Calculated properties

The reaction O-Cu(dmap)* + H2O → O-Cu(OH)* + Hdmap (co-reactant's ligand exchange; following O-H* + Cu(dmap)2 → O-Cu(dmap)* + Hdmap; the grafted Cu is bonded to one O and one OH of the surface; dmap = 1-dimethylamino-2-propoxo) on alpha-cristobalite SiO2 (101) surface, single silanol coverage 4.9 /nm² (1.63 nm² cell) was studied in HSE06-D3(BJ)//r2SCAN+rVV10 with a CCSD(T) cluster correction (remark: r2SCAN+rVV10 missed its lab check on barriers; the reference surface relaxed to a lower form), where its activation barrier (from the adsorbed state) equals 1.02 eV, its transition-state energy (relative to the separated reactants) equals 0.30 eV and its reverse barrier (from the adsorbed products) equals 0.34 eV.